Calculated properties

Compound  Symmetry  System  Functional  Remark  Result
BaYb2NiO5  Immm  -  v2-sregTM  4f moments left out  total magnetic moment per atom 0.22 Bohr magnetons per atom
Ca2Pd3Sb2  C2/m  (100) surface plane, 9.9 Å film  optB88-vdW  -  density of electronic states g(E) within roughly 0.2 eV on either side of the Fermi level 0.509 states/eV per atom
monoclinic Ba2BiSbO6  -  zinc at the bismuth position (Zn_Bi), 1 in 4  r²SCAN+rVV10  -  energy of substitution 0.09 eV
Cs2SiH2F4  C2/m  (010) surface plane, 11.8 Å film  SevenNet-l3i5 (machine-learned potential)  -  E_surf 0.27 J/m^2
HfNi2Si2  I4/mmm  ruthenium at the hafnium position (Ru_Hf), 1 in 5  DFT-PBEsol  -  energy of substitution 2.98 eV
KLi2LuSb2  P-3m1  -  PET-OMAD-S (machine-learned potential)  -  K0 25 GPa
Hf3Zr2N4  C2/m  -  TM  doubtful: it includes the strain energy of another functional's geometry  formation energy -1.71 eV/atom
Ge5Si  P31m  -  PET-OMAD-S (machine-learned potential)  -  K0 70 GPa
La2AgF8  C2/m  (010) surface plane, 16.9 Å film  DFT-HSE06  -  computed electronic band gap 0.00 eV
CaScPt2Ga2  P-3m1  Nb substituting for Sc, 1 in 6  DFT-r2SCAN  -  density of electronic states g(E) within roughly 0.4 eV on either side of the Fermi level 0.546 states/eV per atom
Ba2Mg3Al  R-3m  lead at the aluminum position (Pb_Al), 1 in 4  DFT-r2SCAN  -  density of electronic states g(E) within roughly 0.4 eV on either side of the Fermi level 0.744 states/eV per atom
NbCuAl2  P4/mmm  -  DFT-r2SCAN  -  density of electronic states g(E) within roughly 0.4 eV on either side of the Fermi level 0.268 states/eV per atom
K2YSbTe4  P2/m  bismuth at the tellurium position (Bi_Te) (next to 2 Sb and 1 Y), 1 in 16  TASK  -  net μ_spin per cell 0.988 μB; highest spin moment of any atom 0.160 μB
Cs2SnHgBr6  R-3  (11-20) surface plane, 12.0 Å film  DFT-PBEsol  -  E_surf 0.10 J/m^2
Ag3Sn  Pm-3m  -  r²SCAN+rVV10  doubtful  density of electronic states g(E) within roughly 0.4 eV on either side of the Fermi level 0.270 states/eV per atom
HfFe2Al  P4/mmm  -  PBEsol+DMFT  -  maximum long-time d-shell magnetic moment in the paramagnetic phase 0.443 μB; highest instantaneous on-site magnetic moment of the d electrons 1.717 μB
Ir2Co  C2/m  (001) surface, 12.0 Å film  DFT (LDA)  -  computed electronic band gap 0.00 eV
LaPTe  Pnma  (010) surface plane, 4.0 Å film  DFT-HSE06  -  computed electronic band gap 1.19 eV
CoPdNi5  R3m  (11-20) surface plane, 6.3 Å film  DFT-PBEsol  -  density of electronic states g(E) within roughly 0.2 eV on either side of the Fermi level 1.560 states/eV per atom; spin polarization P close to the Fermi level -76.16 %; highest spin moment of any atom 1.935 μB
Zr2N2O  I4/mmm  -  DFT (LDA)  doubtful: it includes the strain energy of another functional's geometry  formation energy -2.47 eV/atom
AgNi2GaF8  Cmmm  neutral fluorine-site vacancy (V_F) (4-fold site), 24-atom cell, from the pure elements  r²SCAN+rVV10  doubtful: it includes the strain energy of another functional's geometry  energy of formation 3.67 eV
CaZnAsH  R-3m  neutral calcium self-interstitial (Ca_i), 56-atom cell  RS-DDH  doubtful: the k-mesh, or the interpolation on it, may be too coarse  net μ_spin per cell 2 μB; highest spin moment of any atom 0.097 μB
Rb2TcCl6  Fm-3m  neutral Tc vacancy, 36-atom cell  DFT (LDA)  -  density of electronic states g(E) within roughly 0.4 eV on either side of the Fermi level 0.782 states/eV per atom
Mg2SeTe  I-42d  (110) surface, 8.8 Å film  HISS  -  ionization potential (IP) 6.76 eV